- Ga2CoIr [P4/mmm]: hybrid DFT (HSE06) mean density of states in a window of roughly ±0.2 eV centred on E_F 0.203 states/eV per atom, DOS spin polarization near E_F -7.00 %, largest atomic spin magnetic moment 1.319 Bohr magnetons